Computed values

KLaTiNbO₆ in F4̄3m, -0.8% strain applied along the [111] axis by PET-MAD-S 1.6 (machine-learned potential) -> average volume per atom 12.4 Å^3/atom
Ga2AlAs3 in Imm2, +0.8% uniaxial strain along [010] by SevenNet-0 (machine-learned potential) -> average volume per atom 23.8 Å^3/atom